1. YV2Sn2 (I4/mmm): LAK density of states within about 0.2 eV of the Fermi energy 0.442 states/eV per atom
2. Pt2RhAl (P4/mmm): DFT (r2SCAN) density of states within about 0.2 eV of the Fermi energy 0.629 states/eV per atom, average Fermi velocity 5.215 10⁵ m/s
3. VMoSi4 (C2/m): hybrid DFT (HSE06) density of states within about 0.2 eV of the Fermi energy 0.279 states/eV per atom, G_VRH 164.0 GPa, VRH Young's modulus 390.9 GPa, Voigt-Reuss-Hill Poisson ratio ν_VRH 0.192, speed of sound (longitudinal, polycrystalline) 8.776 km s⁻¹, polycrystalline shear wave velocity 5.420 km s⁻¹
4. LaTa2Ru3 (P4/mmm): DFT (r2SCAN) density of states within about 0.2 eV of the Fermi energy 0.613 states/eV per atom, ħω_p (directional average) 4.558 eV, intraband plasma frequency ω_p (E ∥ ab) 4.748 eV, Drude ħω_p (c-axis component) 4.153 eV, ρ × λ (directional average) 12.58 10⁻¹⁶ Ω m², product of resistivity and electron mean free path in the ab plane 12.26 10⁻¹⁶ Ω m²
5. LaPtGe (I41md): revTPSS density of states within about 0.2 eV of the Fermi energy 0.636 states/eV per atom
6. Ca2HfNbN4 (P2/m): DFT-PBEsol density of states within about 0.2 eV of the Fermi energy 0.212 states/eV per atom, G_VRH 146.5 GPa, VRH Young's modulus 350.9 GPa, Voigt-Reuss-Hill Poisson ratio ν_VRH 0.198, speed of sound (longitudinal, polycrystalline) 7.501 km s⁻¹, polycrystalline shear wave velocity 4.605 km s⁻¹
7. AgIn2Sn (P4mm): WC density of states within about 0.2 eV of the Fermi energy 0.407 states/eV per atom
8. BaAgBi (P-6m2), keeping the BaAgSb lattice: hybrid DFT (HSE06) density of states within about 0.2 eV of the Fermi energy 0.031 states/eV per atom
9. TiW2Ir (P42/mmc): DFT (r2SCAN) density of states within about 0.2 eV of the Fermi energy 0.871 states/eV per atom
10. BaGa2Ge2 (I4/mmm), keeping the BaSn2Ge2 lattice: DFT (r2SCAN) density of states within about 0.2 eV of the Fermi energy 0.597 states/eV per atom, ħω_p (directional average) 4.855 eV, intraband plasma frequency ω_p (E ∥ ab) 5.597 eV, Drude ħω_p (c-axis component) 2.840 eV, ρ × λ (directional average) 14.92 10⁻¹⁶ Ω m², product of resistivity and electron mean free path in the ab plane 12.16 10⁻¹⁶ Ω m²
11. ZrAgIn (P63/mmc): DFT (LDA) density of states within about 0.2 eV of the Fermi energy 0.772 states/eV per atom
12. CaZnAl2 (R-3m): hybrid DFT (HSE06) density of states within about 0.2 eV of the Fermi energy 0.349 states/eV per atom, average Fermi velocity 7.617 10⁵ m/s, G_VRH 31.57 GPa, VRH Young's modulus 77.30 GPa, elastic stiffness coefficient c11 112.0 GPa, elastic stiffness coefficient c12 25.05 GPa